DFT results

We ran hybrid DFT (HSE06) on an Ir-for-W substitution (Ir_W) (8-fold site) in monoclinic W2As3 (No. 12) (1/12 substitution) and found that its ΔE_sub is -0.10 eV.